With r2SCAN with HSE06's shift, we obtain for SiAlLaOx glass (Si:Al:La = 50:35:15) (remark: a learned potential made the glass) a refractive index at a wavelength of 633 nm of 1.650.
With r2SCAN with HSE06's shift, we obtain for In-Zn-O glass (cation ratio In:Zn = 52:48) (remark: a learned potential made the glass) a refractive index at a wavelength of 633 nm of 2.170.
With r2SCAN with HSE06's shift, we obtain for amorphous Sn69Si23In8 oxide (remark: a learned potential made the glass) a refractive index at a wavelength of 633 nm of 1.903.
With r2SCAN with HSE06's shift, we obtain for amorphous H50Si50 at 2.073 g/cm³ (remark: a learned potential made the glass; this method failed a lab check: refractive index) a refractive index at a wavelength of 633 nm of 3.246.
Calculations on Si-La-O-N glass (cation ratio Si:La = 92:8, N/(N+O) = 0.65) with r2SCAN with HSE06's shift (remark: a learned potential made the glass) yield a refractive index at a wavelength of 633 nm of 1.912.
With r2SCAN with HSE06's shift, we obtain for InMgOx glass (In:Mg = 72:28) (remark: a learned potential made the glass) a refractive index at a wavelength of 633 nm of 2.050.
With r2SCAN with HSE06's shift, we obtain for SnGaZnOx glass (Sn:Ga:Zn = 67:19:14) (remark: a learned potential made the glass) a refractive index at a wavelength of 633 nm of 2.054.
With r2SCAN with HSE06's shift, we obtain for amorphous Zn71Mg29 oxide (remark: a learned potential made the glass) a refractive index at a wavelength of 633 nm of 1.958.
Calculations on amorphous In55Hf23Sn22 oxide with r2SCAN with HSE06's shift (remark: a learned potential made the glass) yield a refractive index at a wavelength of 633 nm of 2.077.
With r2SCAN with HSE06's shift, we obtain for amorphous Si65La35 oxide (remark: a learned potential made the glass) a refractive index at a wavelength of 633 nm of 1.712.
With r2SCAN with HSE06's shift, we obtain for amorphous Zn72In20Sn8 oxide (remark: a learned potential made the glass) a refractive index at a wavelength of 633 nm of 2.125.
With r2SCAN with HSE06's shift, we obtain for amorphous In54Ga25Al21 oxide (remark: a learned potential made the glass) a refractive index at a wavelength of 633 nm of 1.961.
With r2SCAN with HSE06's shift, we obtain for In-Zn-Sn-O glass (cation ratio In:Zn:Sn = 67:28:5) (remark: a learned potential made the glass) a refractive index at a wavelength of 633 nm of 2.172.
With r2SCAN with HSE06's shift, we obtain for amorphous Hf30In30Sn20Zn20 oxide (remark: a learned potential made the glass) a refractive index at a wavelength of 633 nm of 2.063.
With r2SCAN with HSE06's shift, we obtain for amorphous Sn40Zn34Ga26 oxide (remark: a learned potential made the glass) a refractive index at a wavelength of 633 nm of 2.030.
With r2SCAN with HSE06's shift, we obtain for Si–N–O glass (53 at.% Si, 39 at.% N and 8 at.% O, ρ = 2.537 g/cm³) (remark: a learned potential made the glass; this method failed a lab check: refractive index) a refractive index at a wavelength of 633 nm of 2.629.
With r2SCAN with HSE06's shift, we obtain for amorphous Zn35Sn23Ga22In20 oxide (remark: a learned potential made the glass) a refractive index at a wavelength of 633 nm of 2.046.
With r2SCAN with HSE06's shift, we obtain for InSnHfOx glass (In:Sn:Hf = 59:36:5) (remark: a learned potential made the glass) a refractive index at a wavelength of 633 nm of 2.110.
Calculations on Si0.738C0.263:H glass (20 at.% H, ρ = 2.322 g/cm³) with r2SCAN with HSE06's shift (remark: a learned potential made the glass; this method failed a lab check: refractive index) yield a refractive index at a wavelength of 633 nm of 3.290.
With r2SCAN with HSE06's shift, we obtain for ZnGaOx glass (Zn:Ga = 65:35) (remark: a learned potential made the glass) a refractive index at a wavelength of 633 nm of 1.989.
Calculations on InZnZrOx glass (In:Zn:Zr = 51:40:9) with r2SCAN with HSE06's shift (remark: a learned potential made the glass) yield a refractive index at a wavelength of 633 nm of 2.122.
Calculations on amorphous H39Si22N21C18 at 2.007 g/cm³ with r2SCAN with HSE06's shift (remark: a learned potential made the glass; this method failed a lab check: refractive index) yield a refractive index at a wavelength of 633 nm of 1.940.
Calculations on SiLaAlPOx glass (Si:La:Al:P = 69:12:10:9) with r2SCAN with HSE06's shift (remark: a learned potential made the glass) yield a refractive index at a wavelength of 633 nm of 1.555.
Calculations on InSnZnHfOx glass (In:Sn:Zn:Hf = 42:36:13:9) with r2SCAN with HSE06's shift (remark: a learned potential made the glass) yield a refractive index at a wavelength of 633 nm of 2.075.